Simulation summary

Task: estimate the BEEF-vdW result for a neutral O interstitial in Sr2Zn4GeSi3 (P-4m2) (30-atom cell, from the pure elements) (remark: doubtful: it includes the strain energy of another functional's geometry).
Answer: defect formation energy -3.0 eV

Task: estimate the DFT-PBEsol result for neutral antisite vanadium on the Al sublattice in rhombohedral Zr2VAl3 (R-3m, no. 166) (supercell size: 24 atoms, reference: pure elements).
Answer: defect formation energy 0.7 eV

Task: estimate the hybrid DFT (HSE06) result for a neutral Ti vacancy defect in tetragonal TiTaCu (P4/nmm, no. 129) (supercell size: 24 atoms, reference: pure elements) (remark: doubtful: it includes the strain energy of another functional's geometry).
Answer: defect formation energy 3.0 eV

Task: estimate the MS0 result for a neutral Nb vacancy in TiNbAl2 (P4/mmm) (32-atom cell, from the pure elements) (remark: doubtful: it includes the strain energy of another functional's geometry).
Answer: defect formation energy 1.7 eV

Q: What does DFT-PBEsol give for a neutral C interstitial in orthorhombic ordered Sc7Hf0.5Ti0.5 (Amm2, no. 38) (supercell size: 32 atoms, reference: pure elements)?
A: The defect formation energy is -1.2 eV.

Q: What does DFT-PBEsol give for a neutral O vacancy defect (site 3 of 4) in monoclinic MgV3O4F4 (Pm, no. 6) (supercell size: 24 atoms, reference: pure elements)?
A: The defect formation energy is 4.8 eV.

Task: estimate the SevenNet-0 (machine-learned potential) result for a neutral H interstitial in NaAcFeH6 (P3m1) (27-atom cell, from the pure elements).
Answer: defect formation energy 0.0 eV

Q: What does rev-vdW-DF2 give for a neutral Pt vacancy defect in trigonal La3Pt2NiIn3 (P31m, no. 157) (supercell size: 27 atoms, reference: pure elements) (remark: doubtful: it includes the strain energy of another functional's geometry)?
A: The defect formation energy is 2.4 eV.